barium monosilicide (100) surface (space group Cmcm, #63), d_slab = 7.4 Å
functional: r2SCAN+D3(BJ)
density of states within about 0.2 eV of the Fermi level: 0.749 states/eV per atom

alpha-elemental tin (111) surface, 15.1 Å slab, dangling bonds saturated with H
functional: GGA-PBEsol
remark: doubtful
density of states within about 0.2 eV of the Fermi level: 0.023 states/eV per atom